formula; space group; system; functional; result
LiSiB; P-6m2; (11-20) surface; r2SCAN; vacuum work function 3.5 eV
Ga₄MgGeP₆; C222; -; r2SCAN; "crystal density 3.73 g cm⁻³; decomposition energy (negative if stable) 25 meV atom⁻¹; atomisation energy per atom 3.57 eV/atom"
Ba3HfNb4O15; P4bm; (110) surface; r2SCAN; surface energy σ 1.0 J/m2
Lu2O3; Ia-3; -; r2SCAN+U, at the ground state's structure; estimated energy separation from the Ce³⁺ 5d state to the conduction band minimum 0.53 eV
SnMg₂Se₃; C2/c; -; r2SCAN; calculated minimum direct band gap 1.39 eV
Lu₂Se₃ (lutetium sesquiselenide); R3̄m; element: Se; r2SCAN+D4; surface selenium vacancy formation energy 4.52 eV
Cu₂Ca₃O₄Cl₂; I4/mmm; -; r2SCAN+rVV10; incompressibility 84 GPa
Ir₅Co₁₉; P6̄m2; -; r2SCAN; "shear modulus 83 GPa; Young's modulus (Y) 224 GPa"